Calculated properties

Zr3TiO8 (I-42m) / optB88-vdW (remark: doubtful) / average electron effective mass: 2.76 m₀
VMnAl₂ (P4/mmm) / PET-OMat-S (machine-learned potential) / ΔH_f: -0.25 eV atom⁻¹
ordered Mg₀.₄Cd₀.₂Zn₀.₄Te (I4̄m2) / HSE06 hybrid DFT / calculated band gap E_g: 2.24 eV
gallium(II) bromide (GaBr₂) (C2/m), at 6 GPa / HSE06 hybrid DFT / average electron effective mass: 0.32 m₀
sodium selenide (Na₂Se) (Cmcm), constrained to the Ag₂Se lattice / HSE12s / calculated band gap E_g: 2.73 eV
MoCr₂Ge (Ama2) / MACE-MPA-0 (machine-learned potential) / ΔH_f: -0.06 eV atom⁻¹
Cd4ZnSeTe4 (R3m) / DFT (PBEsol) / average electron effective mass: 0.05 m₀
ordered TaTe₁.₂₅S₀.₇₅ (Cm) / r2SCAN+rVV10 / ΔH_f: -0.72 eV atom⁻¹